Calculated properties

Electrons in DyCdGa (P-62m) was studied in HSE06, where its S at carrier concentration 1e+18 cm⁻³ and T = 600 K equals -19 μV K⁻¹, its S at carrier concentration 1e+19 cm⁻³ and T = 600 K equals -19 μV K⁻¹, its S at carrier concentration 1e+20 cm⁻³ and T = 600 K equals -20 μV K⁻¹ and its S at carrier concentration 1e+21 cm⁻³ and T = 600 K equals -23 μV K⁻¹.
Within r²SCAN, alpha-V₃S (at T = 300 K) is found to have a median heat-carrier MFP of 68 nm, a median phonon group velocity (heat-carrying modes) of 3.9 km/s and a thermal-conductivity-weighted median phonon lifetime of 13 ps.
Within r²SCAN, palladium diphosphide (PdP₂) (C2/c) is found to have a max. phonon frequency of 490 cm⁻¹, an average phonon frequency of 281 cm⁻¹, a TD derived from the average phonon frequency of 540 K, a largest phonon band gap of 39 cm⁻¹, a zero-point vibrational energy of 52.3 meV per atom and a cv at 298 K of 0.374 J/g·K.
Within r²SCAN+U, manganese fluorosilicate (MnSiF₆) (R3̄) is found to have a max. phonon frequency of 842 cm⁻¹, a frequency of the highest longitudinal optical (LO) mode at the Γ point of 841 cm⁻¹, an average phonon frequency of 361 cm⁻¹, a TD derived from the average phonon frequency of 693 K, a largest phonon band gap of 112 cm⁻¹ and a zero-point vibrational energy of 67.2 meV per atom.
Ca2 Mg1 Mn1 Se4 (P2/m) was studied in r²SCAN and PBEsol+U, where its high-frequency dielectric constant equals 6.64, its ionic dielectric constant equals 9.37, its index of refraction equals 2.58, its birefringence equals 0.009, its reflectance in the transparent region below the gap equals 0.194 and its electronic dipole polarizability equals 28.8 Å³ per formula unit.
Within HSE06 + SOC, hole carriers in Ca2 In1 N1 (Cmcm) is found to have a S at carrier concentration 1e+18 cm⁻³ and T = 300 K of 16 μV K⁻¹, a S at carrier concentration 1e+19 cm⁻³ and T = 300 K of 16 μV K⁻¹, a S at carrier concentration 1e+20 cm⁻³ and T = 300 K of 15 μV K⁻¹ and a S at carrier concentration 1e+21 cm⁻³ and T = 300 K of 9 μV K⁻¹.
Within r²SCAN, Au2 O8 Sr5 (I4/mmm) (at T = 300 K) is found to have a 50% quantile of the κL-weighted phonon frequency distribution of 51 cm⁻¹ and a 90% quantile of the κL-weighted phonon frequency distribution of 198 cm⁻¹.
B2 iron monosilicide (at T = 300 K) was studied in r²SCAN, where its 50% quantile of the κL-weighted phonon frequency distribution equals 230 cm⁻¹ and its 90% quantile of the κL-weighted phonon frequency distribution equals 313 cm⁻¹.
Mobile electrons in potassium trisulfide (K₂S₃) (Cmc2₁) was studied in r²SCAN + SOC, where its maximum power factor per unit relaxation time (PF/τ) at 300 K equals 6.8 ×10¹⁰ W/(m K² s), its maximum power factor per unit relaxation time (PF/τ) at 600 K equals 19 ×10¹⁰ W/(m K² s) and its maximum power factor per unit relaxation time (PF/τ) at 900 K equals 31 ×10¹⁰ W/(m K² s).
Cs1 S1 Se2 Sn1 (P1̄) was studied in r²SCAN+rVV10, where its nearest-neighbour Se–Se distance equals 2.40 Å, its nearest-neighbour bond length d(Sn–S) equals 2.43 Å, its nearest-neighbour bond length d(Sn–Se) equals 2.54 Å and its nearest-neighbour bond length d(Cs–S) equals 3.53 Å.
Within HSE06 + SOC, holes in 4H-AlN (P63mc) is found to have a S at carrier concentration 1e+18 cm⁻³ and T = 300 K of 579 μV K⁻¹, a S at carrier concentration 1e+19 cm⁻³ and T = 300 K of 383 μV K⁻¹, a S at carrier concentration 1e+20 cm⁻³ and T = 300 K of 203 μV K⁻¹ and a S at carrier concentration 1e+21 cm⁻³ and T = 300 K of 107 μV K⁻¹.
Hole carriers in zirconium pentatelluride (ZrTe₅) (Cmcm) was studied in HSE06 + SOC, where its (PF/τ)_max (300 K, abs(S) ≥ 100 μV/K) equals 9.9 ×10¹⁰ W/(m K² s).